Calculated properties

Compound & Symmetry & Theory & Remark & Formation enthalpy [eV per atom] \\
\hline
Sn3Se4 & C2/m & PET-OMAD-S (machine-learned potential) & - & -0.38 \\
hexagonal Ti₄AlGeC₂ & P6̄m2 & SCAN & doubtful: it includes the strain energy of another functional's geometry & -0.88 \\